{"compound": "cubic gallium(III) phosphide", "system": "phosphorus-site vacancy, charge 0, spin 1/2, about Cs symmetry, nucleus: P with 4 Ga at 2.35 to 2.38 Å, 4.57 Å from the atom with the most spin, mean of 2 alike", "method": "HSE06", "remark": "this charge is never the stable one; the isotropic part lacks core polarization", "isotropic ³¹P hyperfine coupling constant [MHz]": 95.2, "³¹P dipolar HFC A_dip (A∥ = A_iso + 2A_dip) [MHz]": 11.8}